DFT results

Compound	Space group	Theory	Result
NbTaC2	P4/mmm	LDA+SOC	density of electronic states g(E) within roughly 0.2 eV on either side of the Fermi level 0.341 states/eV per atom; mean carrier speed at the Fermi energy 8.337 10⁵ m/s
LiHTa<sub>2</sub>O<sub>6</sub>	R3, #146	HSE03	computed E<sub>g</sub> 4.60 eV